Ru(0001) (clean surface), (1,3-cyclohexadiene)(p-cymene)ruthenium adsorbed, simulation cell cross-section 1.01 nm²; r2SCAN+rVV10 (remark: crowded by its periodic images; the adsorbed molecule has a nearly broken bond); min. d(Ru···Ru) between adsorbate and surface 2.35 angstrom; d(C_ads–Ru_surf), shortest 2.17 angstrom; Δd_max(Ru–C)/d_0 upon adsorption 107 %; net Bader charge on the adsorbed molecule -0.64 e